Computed values

Q: What does r2SCAN + harmonic transition-state theory give for a germanium dangling bond back-bonded to three germanium atoms near the interface of GeO2 with Ge(001) (1.5 Å into the Ge from interface 2, total charge 0, reaction: Ge• + H2 → Ge-H + H) (remark: one path at one site in one model; the released atom ends up bonded, not free; only H's modes are counted; no tunnelling; not checked against measurements)?
A: The deuterium kinetic isotope effect (k_H/k_D) for the backward reaction at 125 °C is 2.8 and the deuterium kinetic isotope effect (k_H/k_D) for the backward reaction at 400 °C is 1.9.

Q: What does r2SCAN on r2SCAN+rVV10 geometries give for a surface Ir atom (bonded to 9 Ir, and to S of the adsorbate; 1.1 Å below the adsorbate-free surface's top heavy atom) beside intact adsorbed EtSH on Ir(111), with a quarter layer of O in fcc hollows (2×2) (coverage 0.98 per nm²)?
A: The Q_Bader of Ir (ground state) is 0.00 e and the Bader charge on core-ionised Ir, counting the hole's positive charge is -0.15 e.

Task: estimate the r2SCAN meta-GGA result for the (N_O + N_O) complex in ZnGaInO4 (P2/m, #10) (Ga and Zn ordered in rows, charge -1, C1 symmetry, local vibrational mode: the highest of 2).
Answer: mode kinetic energy fraction on the defect N with the shorter nearest-neighbor N–Ga distance 0.82, fraction of the mode's kinetic energy on a Ga atom 1.87 Å from the defect's N atom (larger fraction of 2 such atoms) 0.04 and fraction of the mode's kinetic energy on a Ga atom 1.87 Å from the defect's N atom (smaller fraction of 2 such atoms) 0.03

Q: What does CCSD(T)//ωB97X-D3(BJ) give for the gas-phase dissociative electron attachment e⁻ + CoCp(CO)2 → CoCp(CO)⁻ + CO (remark: not checked against measurements; some of this molecule's thresholds have a large triples correction)?
A: The thermodynamic threshold (T = 0 K) is 0.83 eV.

Task: estimate the r2SCAN+rVV10//rev-vdW-DF2 result for the surface reaction MoO(OH)Br2* + H* ⟶ MoOBr2* + H2O* on the Mo(110) slab (remark: this method puts whole depositions too far uphill).
Answer: ΔE of reaction with adsorbates at infinite separation 1.50 eV

Task: estimate the r2SCAN meta-GGA result for a Zn atom (bonded to 4 O; 3.44 Å from the defect) at an O vacancy holding two H (charge +2; as one H on metal and a hydroxyl; the missing O was bonded to 2 In and 2 Zn; nearest metals Zn at 1.9 Å, In at 2.0 Å, In at 2.3 Å, Zn at 3.0 Å and Zn at 3.5 Å) in amorphous In-Zn-O with In:Zn = 1:2 (remark: not checked against measurements; a learned potential made the glass; without the cell's charged background, about 0.2 eV higher per unit of positive charge; with the core hole its sign may differ).
Answer: ΔE_B(Zn 1s, initial state) with respect to the pristine-film Zn average -0.07 eV and Zn 1s binding energy shift in the initial-state approximation, relative to the same atom without the defect -0.03 eV

Task: estimate the B2GP-PLYP-D3(BJ)//ωB97X-D3(BJ) result for the gas-phase ion-pair formation e⁻ + GaCl2(dmp) → GaCl(dmp)⁺ + Cl⁻ + e⁻ (dmp: 3-dimethylaminopropyl) (remark: not checked against measurements).
Answer: thermodynamic threshold (T = 0 K) 6.67 eV

Task: estimate the DFT (PBEsol) result for 3-atom gold cluster on the (100) surface of copper (lowest form found, unreacted with the surface) (remark: the same calculation in r2SCAN+rVV10 missed its lab check).
Answer: E_b = [n E_adatom/slab − E_cluster/slab − (n − 1) E_slab]/n 0.15 eV, E_detach (one atom to an isolated adatom) 0.27 eV, formation energy per atom with respect to bulk metal -0.07 eV and E_b/n relative to isolated gas-phase atoms (positive = bound) 3.80 eV

Task: estimate the ωB97X-D3(BJ) result for the reactant-complex minimum on the gas-phase potential energy surface for HN(CH3)2 + Si(OCH3)(OSiH3)3 → Si(OH)(OSiH3)3 + N(CH3)3 (singlet; second reactant: a molecular model of a methoxy group; surface modeled: silica).
Answer: r_C–N (bond formed during the reaction) 4.04 Å and MBO(C–N) for the bond formed during the reaction 0.00

Q: What does r2SCAN meta-GGA give for an O atom (bonded to 1 Ga and 2 Zn; to 1 Ga and 3 Zn without the defect; 3.33 Å from the defect) at an O vacancy (charge +2; the missing O was bonded to 1 In, 2 Ga and 1 Zn; nearest metals In at 2.2 Å, Ga at 2.2 Å, Ga at 2.4 Å, Zn at 3.1 Å and Ga at 3.2 Å) in non-crystalline In–Ga–Zn oxide with [In]:[Ga]:[Zn] = 4:2:3 (remark: not checked against measurements; a learned potential made the glass; the structure isn't a minimum in HSE06; without the cell's charged background, about 0.2 eV higher per unit of positive charge; with the core hole its sign may differ)?
A: The ΔE_B(O 1s, initial state) with respect to the pristine-film O average is -0.05 eV and the O 1s binding energy shift in the initial-state approximation, relative to the same atom without the defect is -0.30 eV.

Q: What does optB88-vdW//r2SCAN+rVV10 give for the reaction C6H6N* + H2O → aniline + OH* at a full inhibitor layer of aniline (bound by aniline → C6H6N* + ½ H2; 2.0 per nm²) on bare Co(0001) (1.47 nm² cell) (remark: r2SCAN+rVV10 missed its lab check on layers' densities and losses; an unconfirmed saddle; the reference surface isn't in its lowest form; the saddle covers only part of the step; the top comes before the co-reactant splits)?
A: The E_TS relative to the separated reactants is -0.48 eV.

Q: What does transition-state theory on HSE06-D3(BJ)//r2SCAN+rVV10 give for the reaction O-[C5H13O2Si]* + Hf(NMe2)4 → O-Hf(NMe2)3* + [C5H13O2Si]NMe2 (Hf(NMe2)4 = tetrakis(dimethylamido)hafnium) at a full inhibitor layer of trimethoxy(propyl)silane (bound by Si(nPr)(OMe)3 + H* → SiC5H13O2* + CH4O; 2.8 per nm²), less one molecule per cell, on amorphous SiO2 with 4.1×10¹⁴ OH/cm² (1.45 nm² cell, gas at 10 Pa) (remark: not checked against measurements; an unconfirmed saddle; one patch of a glass that a learned potential made; the slab has a lower form; with estimated vibrations)?
A: The lg(r_net / s⁻¹) per site, competing pathways excluded, T = 150 °C is -22.8, the lg(r_net / s⁻¹) per site, competing pathways excluded, T = 250 °C is -19.3 and the lg(r_net / s⁻¹) per site, competing pathways excluded, T = 350 °C is -16.9.

Q: What does transition-state theory on HSE06-D3(BJ)//r2SCAN+rVV10 with a ωB97M-V cluster correction give for the reaction H(g) + H* → H2(g) (abstraction by a radical) at a surface C atom on H-covered diamond(111) (0.88 nm² cell) (remark: r2SCAN+rVV10 missed its lab check on barriers)?
A: The log10 of the number of barrier crossings per second per free site from the gas at 1 Torr, 700 °C is 4.3, the log10 of the number of barrier crossings per second per free site from the gas at 1 Torr, 900 °C is 4.6 and the log10 of the number of barrier crossings per second per free site from the gas at 1 Torr, 1100 °C is 4.7.

Q: What does r2SCAN meta-GGA give for the (C_O + Nb_Zr) complex in monoclinic ZrO2 (P21/c, #14) (charge -1, at a 4-fold site of O, C1 symmetry, atom: the defect's C, with 1 Nb, 3 Zr and 3 O as neighbours)?
A: The maximum eigenvalue of the atom's 3×3 on-site Hessian block (all other atoms frozen) is 30.2 eV/Å², the on-site force constant along the intermediate principal axis (all other atoms fixed) is 15.8 eV/Å² and the lowest eigenvalue of the single-atom Hessian (all other atoms frozen) is 13.4 eV/Å².

Task: estimate the ωB97M-V//ωB97X-D3(BJ) result for gaseous GaCl2 (name: gallium dichloride) (remark: not checked against measurements).
Answer: vertical ionization energy 9.32 eV, adiabatic ionisation energy 8.13 eV, vertical first electron affinity 2.43 eV, AEA 3.11 eV and vertical detachment energy of the anion 3.68 eV

Task: estimate the B2GP-PLYP-D3(BJ)//ωB97X-D3(BJ) result for the gas-phase ion-pair formation e⁻ + CuCp(PMe3) → Cu(PMe3)⁺ + Cp⁻ + e⁻ (remark: not checked against measurements).
Answer: thermodynamic threshold (T = 0 K) 7.15 eV